r2SCAN+rVV10 run on Li4CaSn4Te7 in P21/m, No. 11 finished: density = 5.20 g/cm^3, E_hull (compound itself excluded from the hull) = 34 meV/atom, cohesive energy per atom = 3.30 eV per atom
r2SCAN+rVV10 run on chalcopyrite lithium gallium telluride finished: density = 4.67 g/cm^3, E_hull (compound itself excluded from the hull) = -20 meV/atom, cohesive energy per atom = 3.13 eV per atom
r2SCAN+rVV10 run on AgPb4Te4I in I4/m finished: density = 7.90 g/cm^3, E_hull (compound itself excluded from the hull) = 39 meV/atom, cohesive energy per atom = 3.13 eV per atom
PBEsol run on Y2PdAg in Fm-3m, No. 225 finished: density = 7.46 g/cm^3, electronic density of states at the Fermi level N(E_F) = 0.74 per eV per atom
r2SCAN run on delafossite AgRhO2 in R-3m finished: density = 7.91 g/cm^3, E_hull (compound itself excluded from the hull) = -1 meV/atom, cohesive energy per atom = 4.22 eV per atom
r2SCAN+rVV10 run on alpha-beryllium sulfate finished: density = 2.58 g/cm^3, E_hull (compound itself excluded from the hull) = -174 meV/atom, cohesive energy per atom = 5.08 eV per atom; vs experiment: density = 2.43 g/cm³ (printed as specific gravity)
r2SCAN run on cubic LAO finished: density = 6.54 g/cm^3, cohesive energy per atom = 6.82 eV per atom; vs experiment: LaAlO3 (pseudocubic perovskite, R-3c): density = 6.51 g/cm³ (single crystal, 298 K)
r2SCAN run on KCu2S2 in P-3m1, No. 164 finished: density = 3.97 g/cm^3, E_hull (compound itself excluded from the hull) = 33 meV/atom, electronic density of states at the Fermi level N(E_F) = 0.73 per eV per atom
r2SCAN run on LaAl3C3 in P63/mmc, No. 194 finished: density = 4.52 g/cm^3, E_hull (compound itself excluded from the hull) = 39 meV/atom, cohesive energy per atom = 5.63 eV per atom, electronic density of states at the Fermi level N(E_F) = 0.06 per eV per atom
r2SCAN run on KLuZrSe4 in P2/m, No. 10 finished: density = 4.81 g/cm^3, E_hull (compound itself excluded from the hull) = -9 meV/atom, cohesive energy per atom = 4.82 eV per atom
r2SCAN+rVV10 run on TlNb3Te3 in P63/m finished: density = 7.53 g/cm^3, E_hull (compound itself excluded from the hull) = 72 meV/atom, cohesive energy per atom = 4.68 eV per atom, electronic density of states at the Fermi level N(E_F) = 0.19 per eV per atom
r2SCAN run on MnPdAs in P-62m, No. 189 finished: density = 8.11 g/cm^3, E_hull (compound itself excluded from the hull) = 30 meV/atom, cohesive energy per atom = 3.83 eV per atom, electronic density of states at the Fermi level N(E_F) = 0.29 per eV per atom
r2SCAN+rVV10 run on K2WSe4 in Pnma finished: density = 4.45 g/cm^3, E_hull (compound itself excluded from the hull) = -48 meV/atom, cohesive energy per atom = 3.95 eV per atom
r2SCAN+rVV10 run on Ag2ZnCl6 in C2/m, No. 12 finished: density = 3.98 g/cm^3, E_hull (compound itself excluded from the hull) = 30 meV/atom, cohesive energy per atom = 2.59 eV per atom
r2SCAN run on K3B6O10Br in R3m finished: density = 2.68 g/cm^3, E_hull (compound itself excluded from the hull) = -16 meV/atom, cohesive energy per atom = 6.01 eV per atom
vdW-DF3-opt2 run on potassium hexafluoroiodate in R-3, No. 148 finished: density = 3.75 g/cm^3, E_hull (compound itself excluded from the hull) = -12 meV/atom